First-principles data

formula; space group; system; functional; result
intermetallic Ta2MoPd; P4/mmm; -; DFT (PBEsol); "density of states N(E) averaged over approximately EF ± 0.2 eV 0.813 states/eV per atom; average electron speed at the Fermi level 4.291 10⁵ m/s; shear modulus (VRH average) 75.59 GPa; Young's modulus (Voigt–Reuss–Hill average) 204.5 GPa; elastic constant C11 345.3 GPa; elastic constant C12 189.8 GPa"
ytterbium ruthenium silicide (YbRu2Si2); I4/mmm; -; DFT (PBEsol); density of states N(E) averaged over approximately EF ± 0.2 eV 2.642 states/eV per atom
intermetallic TaCo3; P63/mmc; (10-10) face, d_slab = 8.8 Å; DFT (r2SCAN); "density of states N(E) averaged over approximately EF ± 0.2 eV 0.770 states/eV per atom; spin polarization near the Fermi level -54.08 %; maximum atom-resolved spin moment 1.753 μ_B"
CaInAs; P4/nmm; (100) surface, 12.5 Å film; DFT-LDA; density of states N(E) averaged over approximately EF ± 0.2 eV 0.309 states/eV per atom
Ta2V2CN3; P3m1; -; DFT (PBEsol); "density of states N(E) averaged over approximately EF ± 0.2 eV 0.718 states/eV per atom; shear modulus (VRH average) 34.05 GPa; Young's modulus (Voigt–Reuss–Hill average) 97.49 GPa; elastic constant C11 264.6 GPa; elastic constant C12 190.9 GPa; elastic constant C13 223.0 GPa"
lanthanum palladium phosphide (La2Pd4P3); I-4m2; (100) face, d_slab = 6.2 Å; r²SCAN+SOC; density of states N(E) averaged over approximately EF ± 0.2 eV 0.431 states/eV per atom
TiCuGeSi; P4/nmm; (100) face, d_slab = 3.6 Å; DFT (r2SCAN); density of states N(E) averaged over approximately EF ± 0.2 eV 0.436 states/eV per atom
MnP-type NiSi; Pnma; (001) surface, 8.3 Å film; DFT-LDA; density of states N(E) averaged over approximately EF ± 0.2 eV 0.467 states/eV per atom
intermetallic TaNb2Mo3; Cmmm; (010) face, d_slab = 4.6 Å; DFT (r2SCAN); density of states N(E) averaged over approximately EF ± 0.2 eV 1.225 states/eV per atom
zirconium molybdenum boride (ZrMo2B4); Immm; (010) face, d_slab = 8.2 Å; DFT (r2SCAN); density of states N(E) averaged over approximately EF ± 0.2 eV 0.436 states/eV per atom
MoGeSi; P4/mmm; (110) face, d_slab = 9.2 Å; hybrid DFT (HSE06); density of states N(E) averaged over approximately EF ± 0.2 eV 0.286 states/eV per atom
intermetallic Nb5Mo; Cmmm; (010) face, d_slab = 13.7 Å; DFT-LDA; density of states N(E) averaged over approximately EF ± 0.2 eV 1.139 states/eV per atom